First-principles data

According to r2SCAN, TiPd5Au6 in Cmmm has a CIE L* of 84, an a* (CIELAB colour) of -1, a CIELAB b* (+ yellow, − blue) of 2 and a CIE 1976 a,b chroma of 3.

At the r2SCAN+rVV10 level, GaGeCl in Cmcm, No. 63 shows an average Bader charge of Ga of 0.81 e, an average Bader charge of Ge of -0.20 e and an average Bader charge of Cl of -0.61 e.

According to r2SCAN, BiCo$_2$GaS$_6$ in P2$_1$/m, No. 11 has a shear modulus G of 38.1 GPa, an E of 94.8 GPa, a Poisson coefficient of 0.24, a mass density of 5.24 g/cm3, a bulk modulus B of 59.1 GPa and a universal anisotropy index A^U of 0.84.

At the r2SCAN+rVV10 shifted to the HSE06 gap level, C$_5$H$_5$F$_3$N$_2$O$_3$ in P2$_1$/c, No. 14 shows a n(589 nm) at 38° from c of 1.50, a b-axis refractive index at 589 nm of 1.69 and a refractive index at 589 nm for light polarized at 34° to a of 1.81.

According to r2SCAN + spin-orbit coupling, Pb2In3PaTe6 in C2/m has a SOC-induced valence-band spin splitting of 0.00 meV, a valence-band linear Rashba/Dresselhaus spin-splitting coefficient of 0.00 eV Å, a conduction-electron spin splitting of 0.00 meV and a SOC-induced spin-splitting parameter α (conduction band) of 0.00 eV Å.

According to r2SCAN+U, Li$_4$FeVTe$_2$O$_{12}$ in P1, No. 1 has a mean atoms-in-molecules (AIM) basin volume for Li of 2.9 Å3, a mean atoms-in-molecules (AIM) basin volume for Fe of 7.5 Å3, a mean atoms-in-molecules (AIM) basin volume for V of 6.4 Å3, a mean atoms-in-molecules (AIM) basin volume for Te of 8.7 Å3 and a mean atoms-in-molecules (AIM) basin volume for O of 12.8 Å3.

According to HSE06, ZnInGaSe$_2$S$_2$ in P1, No. 1 has a calculated energy band gap of 2.54 eV.

According to r2SCAN shifted to the HSE06 gap + spin-orbit coupling, RaMg$_2$Bi$_2$ in P$\bar{3}$m1, No. 164 has a calculated absorption onset relative to the band gap of 0.27 eV, a direct optical absorption onset E$_{onset}$ at 10 μm⁻¹ of 1.53 eV, an absorption coefficient at 589 nm from direct transitions of 22 per μm and an ideal solar cell efficiency for a 0.5 μm thick absorber with direct absorption only of 3.8 %.